DFT results

crystal  case  method  remark  energy above the wurtzite film [meV per formula unit]
Ca/Ti co-substituted AlN in the layered hexagonal phase, kept flat, with cation-site fractions of 8.33% and 8.33%, respectively  epitaxially strained to the (0001) plane of the wurtzite phase at +3% biaxial strain, single Al40Ca4Ti4N48 SQS  GGA-PBEsol  not checked against measurements  136.3
layered hexagonal ZnO alloyed with Ca (8.33% of the cation sublattice), flat layers imposed  epitaxially strained to the (0001) plane of the wurtzite phase at -1% biaxial strain, single Zn44Ca4O48 SQS  r2SCAN+rVV10  not checked against measurements  262.8
layered hexagonal ZnO alloyed with Cd (25% of the cation sublattice), flat layers imposed  epitaxially strained to the (0001) plane of the wurtzite phase at +2% biaxial strain, single Zn36Cd12O48 SQS  GGA-PBEsol  not checked against measurements  143.1
Mg/Si co-substituted AlN in the layered hexagonal phase, kept flat, with cation-site fractions of 8.33% and 8.33%, respectively  epitaxially strained to the (0001) plane of the wurtzite phase at -2% biaxial strain, single Al40Mg4Si4N48 SQS  LDA  not checked against measurements  553.9